* the reaction TiCpCl3* → TiCl3* + (Cp)* on Si-terminated C54-TiSi2(111): optB88-vdW//rev-vdW-DF2 (remark: this method puts whole depositions too far uphill; the surface itself rearranges) ΔE_rxn (species adsorbed separately) 0.07 eV
* amorphous Al2O3 with 7.2 OH per nm², reaction O-H* + MoCp2H2 → O-MoH2(C5H5)* + CpH (MoCp2H2 = bis(cyclopentadienyl)dihydridomolybdenum) at a full inhibitor layer of acetylacetone (enol) (bound by Hacac + OH* → C5H7O2* + H2O; 3.6 per nm²), less one molecule per cell,, 1.11 nm² cell: optB88-vdW//r2SCAN+rVV10 (remark: not checked against measurements; one patch of a glass that a learned potential made; the slab has a lower form) reaction energy from the separated reactants to the adsorbed products 1.55 eV
* PF2* → PF* + F* on Mo(110): RPBE//rev-vdW-DF2 (remark: not checked against measurements) ΔE_rxn (species adsorbed separately) -1.13 eV
* amorphous TiO2 with 4.1×10¹⁴ OH/cm², reaction O-H* + MoCl5 → O-MoCl4* + HCl at a full inhibitor layer of acetic acid (bound by AcOH + OH* → C2H3O2* + H2O; 4.1 per nm²), less one molecule per cell,, 1.46 nm² supercell: rev-vdW-DF2//r2SCAN+rVV10 (remark: not checked against measurements; one patch of a glass that a learned potential made) reaction energy including product desorption, relative to the separated reactants -0.88 eV
* the reaction AlCpCl* → Al(Cp)* + Cl* on Al/Ir-terminated IrAl(110): RPBE//rev-vdW-DF2 (remark: this method puts whole depositions too far uphill) ΔE_rxn (species adsorbed separately) 0.31 eV
* the reaction AlH2(CH3)* → AlH2* + CH3* on Al-terminated Al3Ti(110): r2SCAN+rVV10//rev-vdW-DF2 (remark: this method puts whole depositions too far uphill) ΔE_rxn (species adsorbed separately) 0.65 eV
* the reaction NH3* + F* → NH2* + HF* on Rh(111) precovered with 6.0 N per nm², 1.01 nm² cell: RPBE//rev-vdW-DF2 (remark: not checked against measurements; the layer rearranges into a lower form than its reference; the layer has a lower arrangement that the search missed) ΔE_rxn (species adsorbed separately) 0.40 eV
* amorphous SiO2 with 4.1×10¹⁴ OH/cm², reaction OH* + Hthd → thd* + H2O (Hthd = 2,2,6,6-tetramethyl-3,5-heptanedione (enol)), 1.45 nm² supercell: ωB97M-V//r2SCAN+rVV10 (remark: not checked against measurements; one patch of a glass that a learned potential made; the slab has a lower form) reaction energy from the separated reactants to the adsorbed products -0.76 eV, reaction energy including product desorption, relative to the separated reactants -0.36 eV, E_des of the gaseous product 0.40 eV
* Ru(0001) (clean surface), reaction [C4H4S]* + Ru(tmm)(CO)3 → [C4H4S]Ru(tmm)(CO)2* + CO (Ru(tmm)(CO)3 = tricarbonyl(trimethylenemethane)ruthenium) at a full inhibitor layer of thiophene (bound by thiophene → C4H4S*; 2.5 per nm²), 1.57 nm² supercell: r2SCAN+rVV10 (remark: not checked against measurements; the separated products may be too high) reaction energy including product desorption, relative to the separated reactants 0.49 eV
* the reaction CH3N(CH2)CCHN(CH2)CH2* → CH3N(CH)CCHN(CH2)CH2* + H* on Ni-terminated δ-Ni2Si(100) (axes b < a < c): r2SCAN+rVV10//rev-vdW-DF2 (remark: not checked against measurements) ΔE_rxn (species adsorbed separately) 0.18 eV
* SiCl2* dissociation to SiCl* + Cl* on Si-terminated PtSi(011) (cell axes ordered b < a < c): optB88-vdW//rev-vdW-DF2 (remark: not checked against measurements) ΔE_rxn (species adsorbed separately) -0.43 eV
* a-Si3N4 with 4.3 NH2/nm² and 4.3 NH/nm², reaction [C5HF6O2]* + HfCl4 → Cl* + [C5HF6O2]HfCl3 at a full inhibitor layer of hexafluoroacetylacetone (enol) (bound by Hhfac + NH2* → C5HO2F6* + NH3; 1.7 per nm²), less one molecule per cell,, 1.16 nm² supercell: HSE06-D3(BJ)//r2SCAN+rVV10 (remark: not checked against measurements; its edge-sharing tetrahedra may be unusually reactive; one patch of a glass that a learned potential made; other bonds change too; the slab has a lower form) reaction energy from the separated reactants to the adsorbed products -1.42 eV, reaction energy including product desorption, relative to the separated reactants -0.07 eV